Calculated properties

formula	symmetry	functional	result
platinum zinc silicide (Pt4ZnSi3)	Pm	DFT-r2SCAN	average QTAIM charge of Pt -1.10 e; average QTAIM charge of Zn 0.58 e; average QTAIM charge of Si 1.28 e
bismuth scandium selenide (BiScSe)	P4/nmm	r²SCAN+rVV10	nearest-neighbour bond length d(Sc–Se) 2.70 Å; shortest Bi–Bi bond length 3.08 Å
C4H6N4O4	P-1	r²SCAN+rVV10	mean atoms-in-molecules (AIM) basin volume for C 5.7 Å^3; mean atoms-in-molecules (AIM) basin volume for H 2.4 Å^3; mean atoms-in-molecules (AIM) basin volume for O 15.6 Å^3; mean atoms-in-molecules (AIM) basin volume for N 13.5 Å^3
LuNiAl4 intermetallic	Cmcm	DFT-r2SCAN	shear modulus 66.7 GPa; modulus of elasticity 165 GPa; Poisson ratio 0.24; calculated density 5.73 g/cm3; bulk modulus of elasticity 104 GPa; Ranganathan–Ostoja-Starzewski anisotropy index 0.43
LiCa3Si2N5	C2/c	DFT-r2SCAN	nearest-neighbour bond length d(Si–N) 1.71 Å; nearest-neighbour bond length d(Li–N) 2.00 Å; nearest-neighbour bond length d(Ca–N) 2.34 Å
Al3H7S	P3m1	r²SCAN+rVV10	mean atoms-in-molecules (AIM) basin volume for Al 4.6 Å^3; mean atoms-in-molecules (AIM) basin volume for H 11.9 Å^3; mean atoms-in-molecules (AIM) basin volume for S 34.8 Å^3
CsMoO2Cl3	Imma	r²SCAN+rVV10	electron effective mass for density of states calculations 5.5 m_0; Nc at 300 K 3.2e+20 per cm³; energy separation to the next conduction band 0.05 eV; hole effective mass 1.5 m_0; mdh* 7.5 m_0; NV (300 K) 5.2e+20 per cm³
rubidium ytterbium hafnium fluoride (RbYbHfF7)	Cmcm	DFT-HSE06	calculated Eg^dir 2.03 eV; calculated Eg^SOC 1.41 eV; calculated minimum vertical band gap in the presence of SOC 1.41 eV
strontium iron ruthenium oxide (SrFeRuO6)	P312	DFT-HSE06	largest sphere-integrated Fe moment magnitude 2.65 μ_B; largest sphere-integrated Ru moment magnitude 1.59 μ_B; largest sphere-integrated O moment magnitude 0.11 μ_B
CaLa2HfAs4	P2/m	r²SCAN+rVV10	As 4p orbital occupancy per atom 4.0; barycentre of the filled part of the As 4p band referenced to the Fermi energy -1.99 eV
Sr2Rh3AgBi4 intermetallic	P-4m2	r²SCAN+rVV10	plasma frequency 3.94 eV; vF,rms 4.80 ×10⁵ m/s; product of electrical resistivity ρ and carrier mean free path λ 16.1 ×10⁻¹⁶ Ω m²; minimum plasma energy ħω_p 2.93 eV; largest intraband plasma frequency 4.36 eV; ρλ product along the best axis 13.1 ×10⁻¹⁶ Ω m²
strontium lanthanum neptunium oxide (SrLaNpO6)	P-31c	DFT-HSE06	calculated Eg^dir 3.01 eV; calculated Eg^SOC 2.67 eV; calculated minimum vertical band gap in the presence of SOC 2.68 eV